Cs5AuTe2 in C2/c was studied in DFT (PBE), where its formation energy equals -0.81 eV/atom.

Within DFT (PBE), argentic oxide (AgO) in I41/a is found to have a formation energy of -0.06 eV/atom. In the lab, Ag2O2 (P21/c) shows a formation enthalpy of -24.28 kJ/mol.

Within DFT (PBE), W5Ge3 in I4/mcm is found to have a formation energy of 0.20 eV/atom.

Within r2SCAN+U+rVV10, KMnBr3 in I4/mcm is found to have a formation energy of -1.54 eV/atom.

BaPd2Si2 in I4/mmm was studied in r2SCAN meta-GGA, where its formation energy equals -0.68 eV/atom.

Li2CuTaSe4 in Pma2 was studied in r2SCAN+rVV10, where its formation energy equals -0.94 eV/atom.

Within r2SCAN+rVV10, Th2N2Po in I4/mmm is found to have a formation energy of -2.02 eV/atom.

V4FePd5 in P4/m was studied in r2SCAN meta-GGA, where its formation energy equals -0.22 eV/atom.